Calculated properties

compound; symmetry; theory; average Bader charge of Pb [e]; average Bader charge of Mn [e]; average Bader charge of Br [e]
PbMn5Br12; C2/m; r2SCAN+U+rVV10; 1.17; 1.35; -0.66